Calculated properties

compound; case; functional; remark; energy referenced to the polar Pca21 structure [meV per formula unit]
Y,Nb co-doped antipolar orthorhombic Pbca HfO₂ with 12.5% Y and 12.5% Nb on the cation sites; unstressed, disorder represented by a single Hf₂₄Y₄Nb₄O₆₄ quasirandom cell; r2SCAN+rVV10; not checked against measurements; -14.7
non-polar orthorhombic (Pbcn) HfO2 with Y on 6.25% of the cation sites and Ta on 6.25% of the cation sites; stress-free, one quasi-random Hf28Y2Ta2O64 cell; DFT-LDA; not checked against measurements; 117.9
non-polar orthorhombic (Pbcn) HfO2 with Cd on 9.38% of the cation sites and compensating vacancies on 4.69% of the O sites; stress-free, one quasi-random Hf29Cd3O61 cell; DFT (PBEsol); not checked against measurements; 145.9
Ce:Hf₀.₂₅Zr₀.₇₅O₂ in the antipolar Pbca phase, 3.12 cation% Ce; unstressed, disorder represented by a single Zr₂₄Hf₇CeO₆₄ quasirandom cell; r2SCAN meta-GGA; not checked against measurements; -10.2
Sm-doped tetragonal (P42/nmc) ZrO₂ with Sm on 12.5% of cation sites and compensating vacancies on 3.12% of O sites; unstressed, disorder represented by a single Zr₂₈Sm₄O₆₂ quasirandom cell; DFT (PBEsol); "the same calculation in r2SCAN+rVV10 missed its lab check; a more distorted form of the stress-free polar phase is lower"; -51.2
tetragonal (P42/nmc) ZrO2 with Y on 12.5% of the cation sites and compensating vacancies on 3.12% of the O sites, with the dopants filling adjacent cation planes in turn, normal to the polar phase's c axis; stress-free, Zr28Y4O62 cell; DFT (PBEsol); "the same calculation in r2SCAN+rVV10 missed its lab check; the polar phase is strongly distorted"; -31.8
m-Hf₀.₅Zr₀.₅O₂ (space group P21/c) with substitutional Al at 12.5% of cation sites and F at 6.25% of anion sites; unstressed, disorder represented by a single Hf₁₄Zr₁₄Al₄O₆₀F₄ quasirandom cell; r2SCAN meta-GGA; "not checked against measurements; a more distorted form of the stress-free polar phase is lower"; -57.4
Lu,Ta co-doped antipolar orthorhombic Pbca ZrO₂ with 12.5% Lu and 12.5% Ta on the cation sites; unstressed, disorder represented by a single Zr₂₄Lu₄Ta₄O₆₄ quasirandom cell; DFT (PBEsol); not checked against measurements; -11.7
m-HfO₂ (space group P21/c) with substitutional Sc at 3.12% of cation sites and F at 1.56% of anion sites; unstressed, disorder represented by a single Hf₃₁ScO₆₃F quasirandom cell; DFT-LDA; not checked against measurements; -48.6
monoclinic (P21/c) HfO2 with Sm on 12.5% of the cation sites and compensating vacancies on 3.12% of the O sites; stress-free, one quasi-random Hf28Sm4O62 cell; HSE06 on r2SCAN+rVV10 geometries; not checked against measurements; -37.2
Al,Ta co-doped antipolar orthorhombic Pbca ZrO₂ with 3.12% Al and 3.12% Ta on the cation sites; unstressed, disorder represented by a single Zr₃₀AlTaO₆₄ quasirandom cell; DFT-LDA; not checked against measurements; -9.4
La-doped tetragonal (P42/nmc) Hf₀.₅Zr₀.₅O₂ with La on 18.8% of cation sites and compensating vacancies on 4.69% of O sites; unstressed, disorder represented by a single Hf₁₃Zr₁₃La₆O₆₁ quasirandom cell; DFT-LDA; "the same calculation in r2SCAN+rVV10 missed its lab check; the polar phase is strongly distorted; the tetragonal cell is distorted, and is tetragonal only on average; nearer to cubic than to tetragonal"; -79.9
antipolar Pbca polymorph of ZrO₂ containing 6.25% gadolinium in its cation sublattice and 3.12% fluorine in its anion sublattice; unstressed, disorder represented by a single Zr₃₀Gd₂O₆₂F₂ quasirandom cell; r2SCAN meta-GGA; not checked against measurements; -6.5
Fe-doped tetragonal (P42/nmc) Hf₀.₅Zr₀.₅O₂ with Fe on 12.5% of cation sites and compensating vacancies on 3.12% of O sites; unstressed, disorder represented by a single Hf₁₄Zr₁₄Fe₄O₆₂ quasirandom cell; r2SCAN+rVV10; "this method missed its lab check; the tetragonal cell is distorted, and is tetragonal only on average"; -21.1
ZrO₂, tetragonal, S.G. P42/nmc, 25% of cation sites occupied by Ce; unstressed, disorder represented by a single Zr₂₄Ce₈O₆₄ quasirandom cell; r2SCAN meta-GGA; "the same calculation in r2SCAN+rVV10 missed its lab check; the polar phase is strongly distorted"; -10.1
Ni-doped tetragonal (P42/nmc) Hf₀.₅Zr₀.₅O₂ with Ni on 6.25% of cation sites and compensating vacancies on 3.12% of O sites; unstressed, disorder represented by a single Hf₁₅Zr₁₅Ni₂O₆₂ quasirandom cell; DFT-LDA; the same calculation in r2SCAN+rVV10 missed its lab check; -10.9
Gd,Nb co-doped antipolar orthorhombic Pbca ZrO₂ with 6.25% Gd and 6.25% Nb on the cation sites; unstressed, disorder represented by a single Zr₂₈Gd₂Nb₂O₆₄ quasirandom cell; DFT (PBEsol); not checked against measurements; -10.3
m-Hf₀.₂₅Zr₀.₇₅O₂ (space group P21/c) with uncompensated oxygen vacancies at 1.56% of oxygen sites; unstressed, disorder represented by a single Zr₂₄Hf₈O₆₃ quasirandom cell; DFT-LDA; not checked against measurements; -35.0
monoclinic (P21/c) ZrO2 with Ga on 12.5% of the cation sites and compensating vacancies on 3.12% of the O sites; stress-free, one quasi-random Zr28Ga4O62 cell; HSE06 on r2SCAN+rVV10 geometries; "not checked against measurements; the polar phase is strongly distorted"; -22.5
Hf₀.₅Zr₀.₅O₂ in the tetragonal P42/nmc phase with 6.25% scandium and 6.25% tantalum substitution on the cation sublattice; unstressed, disorder represented by a single Hf₁₄Zr₁₄Sc₂Ta₂O₆₄ quasirandom cell; DFT (PBEsol); the same calculation in r2SCAN+rVV10 missed its lab check; 52.1
antipolar orthorhombic (Pbca) ZrO₂ with Sn on 3.12% of cation sites and uncompensated O vacancies on 1.56% of O sites; unstressed, disorder represented by a single Zr₃₁SnO₆₃ quasirandom cell; HSE06 on r2SCAN+rVV10 geometries; not checked against measurements; -1.3
antipolar orthorhombic (Pbca) Hf0.5Zr0.5O2 with Ba on 9.38% of the cation sites and compensating vacancies on 4.69% of the O sites; stress-free, one quasi-random Zr15Hf14Ba3O61 cell; r2SCAN+rVV10; "not checked against measurements; a more distorted form of the stress-free polar phase is lower"; -17.1
non-polar orthorhombic (Pbcn) HfO2 with Ce on 6.25% of the cation sites, with the dopants filling adjacent cation planes in turn, normal to the polar phase's c axis; fully relaxed Hf₃₀Ce₂O₆₄ supercell; r2SCAN+rVV10; not checked against measurements; 64.3
antipolar orthorhombic (Pbca) ZrO2 with Si on 6.25% of the cation sites and uncompensated vacancies on 3.12% of the O sites; stress-free, one quasi-random Zr30Si2O62 cell; DFT (PBEsol); not checked against measurements; 18.7